## face-centered cubic platinum
optB86b-vdW results
spin moment of Pt: 0.00 μB